Simulation summary

MoOS in P4/nmm, #129, constrained to the ZrOS lattice by DFT (PBE) => mean distance to the nearest neighbour 2.389 Å, mean distance from the Mo site to its 4 nearest neighbours 2.189 Å
ordered In0.5Ga0.5P in Fdd2, #43 by HSE06@PBE => calculated band gap 1.98 eV; vs observed: In0.5Ga0.5P (alloy, F-43m): band gap = 1.9 eV (298 K, direct, random alloy (disordered Ga/In))